Simulation summary

MgCs2Br3Cl in Immm / DFT-HSE06 / heat of formation: -1.94 eV per atom
Fr2WBr6 in Fm-3m / r2SCAN+rVV10 / heat of formation: -1.41 eV per atom
Sn3AgNi2Pd6 in C2/m / SevenNet-l3i5 (machine-learned potential) / heat of formation: -0.37 eV per atom
Ni3Au2In2 in R-3m / DFT-PBEsol / heat of formation: -0.07 eV per atom
CuAs2Se in P3m1 / MACE-MPA-0 (machine-learned potential) (remark: doubtful: it includes the strain energy of another functional's geometry) / heat of formation: -0.02 eV per atom
ordered In0.75Ga0.25As in Pm-3m / DFT-HSE06 / heat of formation: -0.06 eV per atom
Pb2RuKO6 in P2_1/c / DFT-HSE06 (remark: doubtful: it includes the strain energy of another functional's geometry) / heat of formation: -0.97 eV per atom
Al2ReMn3 in Amm2 / DFT-r2SCAN / heat of formation: -0.06 eV per atom
Sn6Se3S2 in C2/m / DFT-r2SCAN / heat of formation: -0.28 eV per atom
RbCsHOCl in Cm / DFT-HSE06 / heat of formation: -1.60 eV per atom
Ni5IrCoMn2 in Cm / LAK (remark: doubtful: it includes the strain energy of another functional's geometry) / heat of formation: -0.13 eV per atom
AgTl4RbO2S in P4/mmm / DFT-HSE06 (remark: doubtful: it includes the strain energy of another functional's geometry) / heat of formation: -0.33 eV per atom
Zr12O3N in P312 / DFT-r2SCAN / heat of formation: -1.41 eV per atom
ordered W0.5Mo0.5S1.5Te0.5 in Pm / rev-vdW-DF2 / heat of formation: -0.77 eV per atom
Hf2Ir2CoNiAl2 in P-4m2 / optB88-vdW (remark: doubtful: it includes the strain energy of another functional's geometry) / heat of formation: -0.83 eV per atom
La2MgN2 in I4/mmm / r2SCAN+SOC (remark: doubtful: it includes the strain energy of another functional's geometry) / heat of formation: -1.16 eV per atom